Simulation summary

We ran PET-OMAD-S (machine-learned potential) on Ti2RuZn [P4/mmm] (+2% uniaxial strain along [001], other dimensions held) (remark: without LO-TO splitting) and found that its highest Γ-point phonon frequency is 287 cm-1.
We ran CAM-B3LYP+SOC on chalcopyrite ZnSnP2 [I-42d] (remark: without LO-TO splitting) and found that its highest Γ-point phonon frequency is 374 cm-1.